DFT results

LDA gives tetragonal GeSc2Te4 (space group I-4m2) (remark: without LO-TO splitting) an ω_max(Γ) of 222 cm-1. PET-OMat-S (machine-learned potential) predicts that orthorhombic TaRuAlCo (space group Pmmm) (remark: without LO-TO splitting) has an ω_max(Γ) of 352 cm-1. r2SCAN gives tetragonal ordered GeSe0.5Te0.5 (space group P4/mmm) (at p = 1 GPa) (remark: without LO-TO splitting) an ω_max(Γ) of 92 cm-1. rev-vdW-DF2 gives a sheet of WMoS2Se2 (remark: without LO-TO splitting) an ω_max(Γ) of 400 cm-1.